Within r2SCAN+rVV10, a palladium adatom on molybdenum (100) (remark: this method missed its lab check on metal adatoms; the slab's magnetism may be an artefact) is found to have an E_b of the adatom relative to the free atom (negative = bound) of -4.990 eV.
a single Ti adatom on Ru(0001) under 3% of biaxial tension was studied in RPBE (remark: the same calculation in r2SCAN+rVV10 missed its lab check on metal adatoms), where its E_b of the adatom relative to the free atom (negative = bound) equals -5.703 eV.